reaction Ni(dmap)2* → Ni(CH3N(CH3)CH2C(CH3)O)(dmap)* + H* on Al/Ni-terminated NiAl(110) precovered with 1.2 dmap per nm², 1.64 nm² cell, dmap: 1-dimethylamino-2-propoxide
functional: optB88-vdW//rev-vdW-DF2
remark: the same calculation in rev-vdW-DF2 missed its lab check on clean surfaces' barriers; the layer has a lower arrangement that the search missed; the search may have missed a lower arrangement of the layer; the clean surface was searched harder than the layer
energy of the transition state less that on the clean surface, both relative to the gas: 0.30 eV

AlSb (F-43m), Pt_i defect
functional: DD-RSH-CAM
distance from the Pt atom to its nearest neighbour, Al (charge 0): 2.52 Å
distance from the Pt atom to its nearest neighbour, Al (charge -2): 2.43 Å

In2O3 in the amorphous phase, O atom (bonded to 4 In at 2.18 to 2.20 Å), defect-free, quenched sample 6
functional: r2SCAN with semicore states
remark: such values missed their lab check; a learned potential made the glass
quadrupole coupling C_Q of ¹⁷O: 3.46 MHz

a bilayer of ZrSSe (S-Zr-Se from the bottom) on SnS2 in AbC AbC stacking, sites lettered from the bottom, anions in capitals, strained to a common lattice
functional: DFT (LDA)
remark: not checked against measurements
valence band maximum relative to the vacuum above: -5.905 eV
conduction band minimum relative to the vacuum above: -5.628 eV

ordered Ga0.25Al0.75P (P-43m), I_P defect, an ordered alloy, with the pure elements as reservoirs
functional: rev-vdW-DF2 with HSE06 band edges
remark: not converged with the cell's size; not checked against measurements
formation energy with Fermi level in mid gap: 2.02 eV
most stable charge with Fermi level in mid gap: 2 e

wurtzite GaN (P6_3mc), Li_Ga-Ge_Ga associate, charge +1, spin 1, about C1 symmetry, nucleus: Ge with 4 N at 1.83 to 1.90 Å, part of the defect, 3.87 Å from the atom with the most spin
functional: DD-PBE0 on HSE06 geometries
remark: the isotropic part lacks core polarization
isotropic ⁷³Ge hyperfine coupling a: 0.43 MHz
axial ⁷³Ge hyperfine coupling b (A∥ = a + 2b): -0.04 MHz

pristine W(110), one impact of a neutral 25 eV Kr atom, incident along the normal, aimed at a point 0.1 Å from the highest W atom, on a line that passes 0.10 Å from W at the top and 1.48 Å from W 2.1 Å below the top, slab at 0 K, depths below the host's highest atom, negative above it
functional: r2SCAN molecular dynamics
remark: one trajectory, not a mean
depth of the projectile (at 1.3 fs): -4.40 Å
depth of the projectile (at 9.8 fs): -3.75 Å
depth of the projectile (at 18.4 fs): -3.10 Å
depth of the projectile (at 27 fs): -2.45 Å
depth of the projectile (at 36.2 fs): -1.82 Å
depth of the projectile (at 42.6 fs): -1.55 Å

a single Zr adatom on Pt(111)
functional: r2SCAN+rVV10
remark: the program warned about an electronic state
distance to the nearest Pt atom (at the easiest hop's saddle): 2.40 Å
height above the clean surface's outermost atom (at the easiest hop's saddle): 1.81 Å
Bader charge (at the easiest hop's saddle): 1.65 e
magnitude of its Hirshfeld spin moment (at the easiest hop's saddle): 0.00 μB

Al3Sc (Pm-3m), L12 structure, under a constant hydrostatic pressure of 8 GPa, in tension along [100], other stresses relaxed, stress and strain counted from the hydrostatic state
functional: DFT (r2SCAN)
remark: past the first instability in r2SCAN
strain enthalpy (at 17.5% tensile strain): 242.6 meV/atom
strain enthalpy (at 20% tensile strain): 296.4 meV/atom
strain enthalpy (at 22.5% tensile strain): 353.2 meV/atom
strain enthalpy (at 25% tensile strain): 412.1 meV/atom
strain enthalpy (at 27.5% tensile strain): 472.4 meV/atom
strain enthalpy (at 30% tensile strain): 533.4 meV/atom

a-InGaZnO (In:Ga:Zn = 1:3:6), O atom (bonded to 1 Ga and 3 Zn; 3.34 Å from the defect) at an O vacancy (charge +2; the missing O was bonded to 2 Ga and 2 Zn; nearest metals Zn at 2.1 Å, Ga at 2.5 Å, Zn at 2.5 Å, Ga at 3.3 Å and Ga at 3.3 Å)
functional: DFT (r2SCAN)
remark: such values missed their lab check; a learned potential made the glass; includes a lasting rearrangement of the glass
quadrupole coupling C_Q of ¹⁷O: -2.11 MHz
field-gradient asymmetry η: 0.75

3C-CSi, K_C defect, charge +3
functional: r2SCAN + T-matrix
remark: not checked against measurements; the defect's scattering is probably a little low; a charged defect's resonance can depend on the cell's size
lowest resonant phonon-scattering frequency (sharp or broad, from the scattering phase shifts): 3.2 THz

reaction Si3H8* → SiH3SiH2SiH2* + H* on Ru/Si-terminated CsCl-type RuSi(110) with 3.1 PF3 per nm² preadsorbed, 0.97 nm² cell
functional: rev-vdW-DF2
remark: this method missed its lab check on clean surfaces' barriers; an adsorbate has partly split; the top lies below the separated reactants or products
reverse activation barrier from the separately adsorbed products: 0.31 eV